First-principles data

With r2SCAN+rVV10 with HSE06 band edges, we obtain for the Zn vacancy in orthorhombic cesium thulium zinc telluride (CsTmZnTe3) [Cmcm] (remark: further charges may be stable) an emission width at 300 K (electron capture at charge -1) of 0.37 eV.
With r2SCAN, we obtain for the (110) facet of monoclinic iron chromium selenide (FeCr2Se4) [C2/m] (outermost layer half a layer of Fe, subsurface Se) a filled surface states above valence top of 0.23 eV and a tensile surface stress averaged over directions of -0.4 N/m.
Calculations on Cr on Al's site in YAG (Y3Al5O12) [Ia-3d] (site 16a at 0 0 0) with r2SCAN with HSE06 band edges yield a transition level above valence band (0/-1) of 6.09 eV and a transition level below conduction band (0/-1) of 0.16 eV.
Calculations on the (110) facet of cubic PtIn2 intermetallic [Fm-3m] (outermost layer half a layer of PtIn2, subsurface PtIn2) with r2SCAN yield a work function of 4.3 eV.
Calculations on orthorhombic PaS2I [Pmmn] with r2SCAN+rVV10 yield an energy above hull of 0.0 meV/atom, a cohesive energy of 5.18 eV/atom, a density of 5.87 g/cm³ and a formation energy with spin-orbit coupling of -1.582 eV/atom.
With r2SCAN, we obtain for the (10-11) surface of MgZr3C2 [P63/mmc] (ending in Mg (out of MgZrC) over Zr, ZrC (out of MgZrC), Zr, C, MgC (out of MgZrC) and Zr and, on the other side, ending in Zr (out of MgZrC) over C, Mg (out of MgZrC), Zr, Zr, ZrC (out of MgZrC) and C) a mean surface energy of 1.86 J/m² and a mean tensile surface stress averaged over directions of 1.5 N/m.
With r2SCAN+rVV10, we obtain for the (100) surface of PbSnTe2 [P4/mmm] (ending in half a plane of PbTe over SnTe, from the bulk band edges) an ionization potential of 3.8 eV.
With HSE06, we obtain for the (100) facet of orthorhombic magnesium zinc sulfide (MgZn2S3) [Cmc21] (outermost layer ZnS, subsurface MgS, from the bulk band edges) an ionization potential of 7.1 eV.
Calculations on interstitial P (P_i) diffusion in rutile germanium oxide (5+ charge state) with CCSD(T) embedded in RPA+ (remark: r2SCAN's barrier changed by +0.40 eV from the smaller supercell to the larger, so it may not be converged in the cell's size; r2SCAN's value in the smaller cell, where this and the later corrections are taken, differs from the larger cell's by 0.40 eV; this method missed its lab check) yield a migration barrier (along [0 0 1]) of 1.72 eV.
Calculations on F on O's site in C16H12N2O8 [P-1] (site 2i at 0.31 0.17 0.72, in equilibrium with the phases into which the crystal would decompose) with r2SCAN+rVV10 with HSE06 band edges yield a formation energy with Fermi level in mid gap of 1.10 eV.
Calculations on a Eu atom occupying a Li lattice site in orthorhombic lithium magnesium bromide (Li2MgBr4) [Cmmm] with r2SCAN with HSE06 band edges yield a unpaired electrons (charge +2) of 6, a unpaired electrons (charge +1) of 7, a unpaired electrons (charge 0) of 8 and a unpaired electrons (charge -1) of 7.
Calculations on a Cl atom occupying an O lattice site adjacent to a Si atom occupying an Al lattice site in alpha-aluminium oxide [R-3c] with PBE0 yield a binding energy (positive if they attract) (Cl_O(+1) + Si_Al(+1) → Cl_O–Si_Al(+2)) of -0.44 eV and a binding energy (positive if they attract) (Cl_O(+1) + Si_Al(-1) → Cl_O–Si_Al(0)) of 1.48 eV.
Calculations on a C atom occupying a P lattice site in monoclinic strontium phosphide (SrP3) [C2/m] (site 4i at 0.33 0 0.34, in the growth that favours it most) with r2SCAN with HSE06 band edges (remark: further charges may be stable) yield a formation energy with Fermi level at valence band top (charge +1) of 2.46 eV and a formation energy with Fermi level at valence band top (charge -1) of 2.48 eV.
Calculations on the (010) facet of monazite-type lanthanum arsenate (outermost layer half a layer of O, subsurface O, from the bulk band edges) with HSE06 yield an ionization potential of 8.4 eV.
Calculations on the (100) facet of pyrite-type platinum pernitride (outermost layer N, subsurface Pt, from the bulk band edges) with r2SCAN yield an ionization potential of 5.6 eV.
Calculations on the (101) surface of SrMnRuAs2 [I-4m2] (ending in As over Ru and, on the other side, ending in As over Mn) with r2SCAN yield a mean surface energy of 1.00 J/m² and a mean tensile surface stress averaged over directions of 0.4 N/m.
With r2SCAN with HSE06 band edges, we obtain for a N atom occupying an O lattice site in triclinic Ba3Nb2O18P4 [P-1] (site 2i at 0.05 0.19 0.22) an emission width at 300 K (electron capture at charge 0) of 0.81 eV.
With r2SCAN, we obtain for a dilute B atom occupying a Ge lattice site in tetragonal molybdenum germanide (Mo5Ge3) [I4/mcm] (remark: with a chemical potential of -0.14 eV for the replaced atom) a heat of solution from its element of -0.09 eV.
With r2SCAN+rVV10 with HSE06 band edges, we obtain for a Fe atom occupying a La lattice site in orthorhombic AgLaSrSe2S [Cmcm] a zero phonon line (hole capture at charge -1) of 1.17 eV, a relaxation energy (hole capture at charge -1) of 0.39 eV, a mean phonon energy (hole capture at charge -1) of 18 meV, a lower bound on the Huang Rhys factor (hole capture at charge -1) of 22.5, a classical barrier to nonradiative capture (hole capture at charge -1) of 0.38 eV and an emission peak if radiative (hole capture at charge -1) of 0.78 eV.
Calculations on As on Se's site in wurtzite CdSe [P63mc] with r2SCAN+rVV10 with HSE06 band edges yield a zero phonon line (electron capture at charge 0) of 0.95 eV, a relaxation energy (electron capture at charge 0) of 0.18 eV, a mean phonon energy (electron capture at charge 0) of 19 meV, a lower bound on the Huang Rhys factor (electron capture at charge 0) of 9.4, a classical barrier to nonradiative capture (electron capture at charge 0) of 0.80 eV and an emission peak if radiative (electron capture at charge 0) of 0.76 eV.
With r2SCAN, we obtain for the (001) facet of orthorhombic tungsten semicarbide (outermost layer half a layer of C, subsurface W) a work function of 5.2 eV. In experiments on W2C (phase not stated), the work function is 4.58 eV (Richardson constant 190 A/cm2K2).
Calculations on Rb and Sn on each other's sites in tetragonal rubidium tin chloride (RbSn2Cl5) [I4/mcm] (charge: 0) with r2SCAN+rVV10 yield an energy to exchange two nearby atoms of 0.41 eV.
Calculations on the (001) surface of HfGeO4 [I41/a] (ending in 2 O over HfGe, from the bulk band edges) with HSE06 yield an electron affinity of 2.6 eV.
With HSE06, we obtain for a C atom occupying an O lattice site in orthorhombic Li2Mg2S3O12 [Pbcn] (site 8d at 0.18 0.17 0.74) a transition level above valence band (+1/0) of 3.50 eV, a transition level below conduction band (+1/0) of 4.27 eV, a transition level above valence band (0/-1) of 5.11 eV, a transition level below conduction band (0/-1) of 2.66 eV, a transition level above valence band (-1/-2) of 5.56 eV and a transition level below conduction band (-1/-2) of 2.20 eV.
With r2SCAN, we obtain for the (110) surface of AgMg2InS4 [I-42m] (ending in AgInS2 over Mg2S2 and, on the other side, ending in Mg2S2 over AgInS2) a mean surface energy of 0.58 J/m², a filled surface states above valence top of 0.31 eV and a mean tensile surface stress averaged over directions of 0.1 N/m.
Calculations on a random alloy of TiVGaC [P63/mmc] with r2SCAN yield a mixing energy of -0.6 meV/atom, an interaction parameter of -0.005 eV per shared site, a density of 5.95 g/cm³ and a volume above Vegard's law of -0.6 %.
Calculations on the (100) facet of orthorhombic bismuth indium telluride (BiInTe) [Pnma] (outermost layer InTe, subsurface Bi) with r2SCAN+rVV10 yield an outer atoms move out from slab middle (In) of -0.35 Å and an outer atoms move out from slab middle (Te) of 0.50 Å.
Calculations on the (110) surface of BiNiO3 [P21/m] (ending in O over Bi2O, from the bulk band edges) with r2SCAN+U yield an ionization potential of 4.8 eV.
Calculations on V_Se-mediated S_Se diffusion in zinc-blende ZnSe [F-43m] (2+ charge state) with HSE06 yield a migration barrier (in all three dimensions) of 1.76 eV and a top of the highest hop in which the guest moves of 1.76 eV.
Calculations on antisite B on the N sublattice adjacent to the N vacancy in h-boron nitride with HSE06 (remark: B_N–v_N(-2) has rearranged away from the named sites; shallow levels aren't counted) yield a lowest stable charge of -2 e.
With r2SCAN with HSE06 band edges, we obtain for interstitial H in BaSi2O5 [C2/c] a transition level above valence band (+1/-1) of 4.40 eV and a transition level below conduction band (+1/-1) of 2.18 eV.
With r2SCAN with HSE06 band edges, we obtain for Mg on Sc's site in BaCuScS3 [Cmcm] (in the growth that favours it most) a formation energy with Fermi level in mid gap of -0.14 eV.